Calculations on the band of the bend of SiH bonded to Ge and two Si (2 modes per cell) at the reacting site after the step GeH3* → GeH* + H2(g) (at two bonded surface atoms (Ge-GeH3 and Ge-H)) on otherwise H-passivated (110) surface of Si (1.3 nm² cell) with GGA-PBEsol (remark: the product may have lower forms) yield an intensity-weighted ⟨ν̃_harm⟩ of 597 cm-1. With rev-vdW-DF2, we obtain for the band of the wag of OH2 bonded to Hf (mixed with the rock of OH2 bonded to Hf; the higher in wavenumber of 2 such; 3 modes per cell) on hydroxylated monoclinic HfO2(-111) slab carrying 2.3 terminal OH groups, 2.3 bridging OH groups and 2.3 H2O molecules per square nanometer (1.3 nm² cell) (remark: such values missed their lab check in r2SCAN+rVV10) an intensity-weighted ⟨ν̃_harm⟩ of 1054 cm-1.